cubic Cs4(O2)6Cl (space group Im-3)
functional: DFT-HSE06
calculated least direct gap: 1.30 eV

orthorhombic CrPS3 (space group Pnma)
functional: DFT-HSE06
calculated least direct gap: 1.38 eV